compound	symmetry	case	theory	remark	ΔE_f [eV/atom]
TiRh3	Pm-3m	-	r²SCAN	-	-0.68
Al2Co2Ru2NbTa	P-4m2	1 + 1 superlattice	PBEsol	-	-0.50
ordered GeS0.25Se0.75	Pm	-	rVV10	doubtful: it includes the strain energy of another functional's geometry	-0.28
MoWIrCo	P4/mmm	1 + 1 superlattice	LDA	doubtful: it includes the strain energy of another functional's geometry	-0.14
AuAgLi4Sb2	P-4m2	1 + 1 superlattice	r²SCAN	-	-0.56
RuNb5SiGe	P-4m2	2 + 2 superlattice	PBEsol	-	-0.47
AlSbGa2Se4Te2	R3m	2 + 2 superlattice	r2SCAN+D3(BJ)	-	-0.46
SrNa2SeS	P3m1	3 + 3 superlattice	WC	doubtful: it includes the strain energy of another functional's geometry	-1.57
CdAg2AuSc4	R-3m	-	HSE06	-	-0.46
GaMgYLa	P4mm	-	PBEsol	-	-0.35
NiCo3	P4/mmm	-	PBEsol	-	0.01
ZnAuLa2Ge2	P-6m2	-	SOGGA	-	-0.78
CdZnMg2SSe3	Cm	1 + 1 superlattice	HSE06	-	-1.13
PbSnW6	F4132	2 + 2 superlattice	PET-OMAD-S (machine-learned potential)	-	0.57
PtMoSi	Pnma	-	r²SCAN	-	-0.50
Rh3Pt	I4/mmm	-	r²SCAN	-	-0.02